How well do first-principles methods describe Li2MnSnS4 (Pna21)?

Density. Calculations give 2.97 g/cm³ with r²SCAN. In the lab it is 2.981 g/cm³ (α, orthorhombic, calculated from X-ray cell).